DFT results

DFT-r2SCAN run on FeLiRb2F6 (No. 225) finished: cell parameter a = 8.176 Å [measured: a = 8.244 Å (elpasolite, metastable high-pressure phase, diffraction)]
DFT-HSE06 run on CoAl3 (P-3m1), neutral Al vacancy (12-fold site), 36-atom cell (remark: doubtful: the run may have ended in a false, metastable or unconverged electronic or spin state) finished: DOS near E_F (about ±0.4 eV) = 0.328 states/eV per atom, spin polarization ratio near the Fermi energy = -14.00 %, total spin moment m_s of the cell = 10.48 μB, largest local magnetic moment (spin contribution) = 1.609 μB
PET-OMat-S (machine-learned potential) run on Au6CuIn2 (P42/mnm), (001) surface, 8.0 Å film finished: specific surface energy = 0.82 J m-2
r²SCAN+D3(BJ)-ATM run on tetragonal HfSrO3, W atom occupying a Hf lattice site (W_Hf), 1 in 6 finished: total spin moment m_s of the cell = 2 μB, largest local magnetic moment (spin contribution) = 0.993 μB
DFT-HSE06 run on MgLi2I4 (No. 65) finished: cell parameter a = 8.552 Å, lattice parameter b = 12.02 Å, c-axis lattice parameter = 4.204 Å
DFT-r2SCAN run on LuY2Fr3S6 (No. 12) finished: bulk modulus B_0 = 46 GPa
DFT-r2SCAN run on Pd12NbSc3 (No. 123), neutral Pd vacancy (V_Pd) (site 3 of 5), 32-atom cell finished: DOS near E_F (about ±0.4 eV) = 0.344 states/eV per atom
DFT-r2SCAN run on Au18Mn2Ta3Hf (No. 107) (remark: doubtful) finished: net spin moment = 0.47 μ_B/atom